calcium zinc germanide CaZnGe [P-6m2, no. 187] / r²SCAN / DOS within ~0.2 eV of E<sub>F</sub> 0.229 states/eV per atom
ScNbGe, (001) film, about 7 Å thick (on the ordered crystal's own axes), with As for the outermost Sc / r²SCAN / DOS within ~0.2 eV of E<sub>F</sub> 0.286 states/eV per atom
Sc-Zr-Ru-Co compound ScZrRuCo [F-43m, no. 216], (110) surface, 8.9 Å slab / r2SCAN+rVV10 / DOS within ~0.2 eV of E<sub>F</sub> 0.807 states/eV per atom
CoPt2Ni2Si4 [P3m1] / r2SCAN+rVV10 / DOS within ~0.2 eV of E<sub>F</sub> 0.436 states/eV per atom